PET-MAD-S 1.6+D3(BJ) (machine-learned potential) run on BeHg2ZnTe4 (P-4m2, no. 115) finished: elastic constant C44 = 26.80 GPa, Poisson's ratio (Hill average) = 0.320, longitudinal speed of sound in a polycrystal = 3.268 km/s, transverse speed of sound in a polycrystal = 1.683 km/s, elastic Debye temperature = 181.5 K
EAM (force field) run on Al5PtNi2 (I4/mmm, no. 139) finished: elastic constant C44 = 56.66 GPa, Poisson's ratio (Hill average) = 0.332, longitudinal speed of sound in a polycrystal = 5.140 km/s, transverse speed of sound in a polycrystal = 2.576 km/s, elastic Debye temperature = 351.7 K
PET-MAD-S 1.6 (machine-learned potential) run on Au4SrAs2 (R-3m, no. 166) finished: elastic constant C44 = 7.13 GPa, Poisson's ratio (Hill average) = 0.429, longitudinal speed of sound in a polycrystal = 2.722 km/s, transverse speed of sound in a polycrystal = 0.960 km/s, elastic Debye temperature = 117.5 K
Stillinger-Weber (force field) run on CdZn3Se3Te (R3m) finished: elastic constant C44 = 22.86 GPa, Poisson's ratio (Hill average) = 0.307, longitudinal speed of sound in a polycrystal = 4.367 km/s, transverse speed of sound in a polycrystal = 2.305 km/s, elastic Debye temperature = 261.2 K